DFT results

Task: estimate the HSE06 on r2SCAN geometries result for an In atom (bonded to 5 O at 2.07 to 2.21 Å) in reduced-density amorphous InGaZnO<sub>4</sub> (ρ = 5.24 g cm⁻³) (defect-free quenched configuration #2) (remark: such values missed their lab check, which had only other elements; a learned potential made the glass).
Answer: C_Q (e²qQ/h) of ¹¹⁵In -109 MHz